DFT results

[GGA-PBEsol] Fe3Al4 in C2/m: volume per atom = 13.0 A^3/atom